Compound	Case	Theory	Remark	Result
Ni in place of one Si atom 0.3 Å below the Ni/Si-terminated NiSi(111) surface	axes b < a < c, Ni relaxes off the site	RPBE on rescaled rev-vdW-DF2 geometries	the same calculation in rev-vdW-DF2 missed its lab check on pure metals	substitutional formation energy referenced to ferromagnetic solid Ni and to solid Si 0.76 eV; E_segr from a like site at 4.9 Å depth to this site (negative if exothermic) -0.56 eV
clean surface of amorphous HfO2	etch step Br2(g) → Br (on 1 Hf) + Br (on 2 Hf and 1 O) (Br2 breaking its Br-Br bond), cell area 1.19 nm²	RPBE//r2SCAN+rVV10	not checked against measurements; one patch of a glass that a learned potential made	energy of reaction, separated reactants to product 0.16 eV
Si-terminated tetragonal WSi2(112) surface with one Si atom at 0.5 Å depth replaced by I	optimized geometry has I off its nominal site	rev-vdW-DF2	this method missed its lab check on pure metals	I-for-Si substitutional energy with μ(I) = E(HI, gas) − ½E(H2, gas) and μ(Si) = E(solid Si) per atom -0.72 eV; E_segr from a like site at 4.4 Å depth to this site (negative if exothermic) -4.74 eV
HNMe2 adsorbed on bare wurtzite ZnO(10-10)	molecular adsorption, coverage 0.75 nm⁻²	HSE06-D3//r2SCAN+rVV10	-	binding energy to the surface (negative if bound) -1.69 eV
amorphous InGaZnO4	O atom (of a hydroxyl; neighbours In at 2.15 Å (which has 6 O), In at 2.25 Å (6 O), In at 2.51 Å (6 O); H at 0.991 Å; 0.99 Å from the defect) at interstitial H (charge +1; as a hydroxyl; nearest metals In at 2.5 Å, In at 2.7 Å, Ga at 2.7 Å, Ga at 2.9 Å and In at 3.1 Å), convolved with a 1 eV broadening function, energies calibrated on the observed peak of ZnO	r2SCAN with a full core hole	not checked against measurements; a learned potential made the glass	maximum cross-section σ_max of the 1st of 2 O K-edge absorption peaks 1.07 Mb; σ_peak (O K-edge, 2nd of 2 peaks) 1.23 Mb
gas-phase reaction InH2I → InH + HI	-	r2SCAN-D4//PBE0-D3(BJ)	not checked against measurements	ΔH_rxn at 298 K 161.2 kJ/mol
SiFCH3* dissociation to CH3* + SiF* on NiSi2(111)-Si	-	rev-vdW-DF2	this method missed its lab check	energy barrier for the surface reaction from the adsorbed initial state 1.23 eV
amorphous Si3N4 with 4.3×10¹⁴ cm⁻² NH2 and 4.3×10¹⁴ cm⁻² NH	reaction N-H* + HfCpCl3 → N-Hf(C5H5)Cl2* + HCl (HfCpCl3 = trichloro(cyclopentadienyl)hafnium) at a full inhibitor layer of acetylacetone (enol) (bound by Hacac + NH2* → C5H7O2* + NH3; 3.4 per nm²), supercell area of 1.16 nm²	optB88-vdW//r2SCAN+rVV10	not checked against measurements; from a constrained structure, not a true saddle; its edge-sharing tetrahedra may be unusually reactive; one patch of a glass that a learned potential made; the slab has a lower form	transition-state energy relative to the separated reactants 4.87 eV; activation barrier relative to the adsorbed state 6.10 eV; ΔETS, inhibited minus uninhibited surface, each at its best site 5.53 eV